Task: estimate the DD-PBE0 on HSE06 geometries result for P on N's site next to interstitial F in wurtzite GaN [P63mc] (charge 0, spin 1/2, about Cs symmetry, nucleus: P with 1 F at 2.07 Å and 4 Ga at 2.25 to 2.35 Å, part of the defect and with the most spin) (remark: this charge is never the stable one).
Answer: net unpaired spin inside the atomic Voronoi polyhedron 0.394 electrons